Computed values

Formula; Symmetry; System; experiment; Method; Result
AlMg5Ca6; No. 12; -; -; DFT-PBEsol; density of states within about 0.4 eV of the Fermi energy 0.747 states/eV per atom
In2ScYN4; No. 65; -; -; DFT-PBEsol; density of states within about 0.4 eV of the Fermi energy 0.085 states/eV per atom
Zn6Ca2Si3; No. 157; -; -; hybrid DFT (HSE06); density of states within about 0.4 eV of the Fermi energy 0.178 states/eV per atom
CuAu-I-type PdMn; -; -; PdMn (CuAuI type, P4/mmm): ordered moment 4.4 μB (for Mn, 298 K, neutron diffraction); DFT (r2SCAN); "density of states within about 0.4 eV of the Fermi energy 0.325 states/eV per atom; maximum spin magnetic moment on a single atom 4.247 μB"
Ca2Pt4AuSn3; P-4m2; -; -; MS-B86bl; density of states within about 0.4 eV of the Fermi energy 0.419 states/eV per atom
Al3CuNi2; No. 11; -; -; DFT (LDA); density of states within about 0.4 eV of the Fermi energy 0.290 states/eV per atom
Tl3Ta5; No. 65; -; -; optB88-vdW; density of states within about 0.4 eV of the Fermi energy 0.578 states/eV per atom
ScZn2Ga2; I4/mmm; Tl substituting for Ga, 1 in 10; -; DFT-PBEsol; density of states within about 0.4 eV of the Fermi energy 0.277 states/eV per atom
Sn2Zn2CaBa; No. 8; -; -; DFT (r2SCAN); density of states within about 0.4 eV of the Fermi energy 0.209 states/eV per atom
Cr2Ti5C2N5; No. 160; substitutional lead on the titanium site (Pb_{Ti}) (site 3 of 5), 6.67% Pb doping; -; DFT-PBEsol; "density of states within about 0.4 eV of the Fermi energy 0.456 states/eV per atom; spin polarization around the Fermi energy 14.69 %; total spin magnetic moment of the cell 11.35 μB; maximum spin magnetic moment on a single atom 1.852 μB"
Y2PdAg; Fm-3m; -; -; TASK; density of states within about 0.4 eV of the Fermi energy 0.577 states/eV per atom
hexagonal pentatitanium trisilicide; -; substitutional bismuth on the silicon site (Bi_{Si}), 1 in every 18 substituted; -; DFT (r2SCAN); density of states within about 0.4 eV of the Fermi energy 0.663 states/eV per atom